cubic Ca₃SnS (Pm-3m) / PBEsol / calculated band gap Eg: 0.00 eV
TiSnS3Se, sheet, +1% biaxial strain in its plane / PBE / average DOS within approximately ±0.2 eV of the Fermi level: 0.188 states/eV per atom / E_strain: 1.451 meV/atom / mean in-plane 2D stress (positive = tensile): 0.637 N/m
tetragonal NiAg (P4/mmm) / PBEsol / a-axis lattice constant: 2.693 Å / length of lattice vector c: 3.711 Å / mass per unit volume: 10.28 g/cc / average nearest-neighbor distance: 2.659 Å / shortest distance between silver and a neighbouring atom: 2.659 Å
2H-ScCuO2 (P63/mmc), +1.2% biaxial strain in the (10-10) plane / r2SCAN / E_strain: 3.838 meV/atom / average in-plane normal stress (+ tensile, − compressive): 3.964 GPa
orthorhombic TiSi (Cmmm), under uniaxial strain of -2% in the [001] direction / PBE / average DOS within approximately ±0.2 eV of the Fermi level: 0.547 states/eV per atom
GeSiC2 (P3m1) / PET-OMAD-S (machine-learned potential) / mean atomic volume: 11.1 Å3/atom
zeta′-Au₅Sn, (10-10) plane strained biaxially by -0.8% / PBEsol (remark: doubtful) / E_strain: 0.886 meV/atom
trigonal Cd₄Zn₂S₅Te (P3m1) / r2SCAN+D3(BJ) / formation energy per atom: -0.81 eV atom⁻¹